Calculated properties

Y6Ir3CoNi2Zn3 (space group Imm2), -1.5% uniaxial strain along [001]; r2SCAN; unit-cell parameter a 8.277 Å; cell length b 12.56 Å; c lattice constant 5.502 Å; crystallographic density Dx 8.606 g/cc; avg. NN distance rNN 2.623 Å; shortest center-to-vertex distance in the Y coordination polyhedron 2.822 Å